Calculated properties

When CaMnO4Sn in Imma (uniaxial strain ε = +3% along [100]) is calculated with GGA-PBE, the longest distance from Mn to its first shell of neighbours is 2.294 Å and the mean transverse strain is -1.029 %.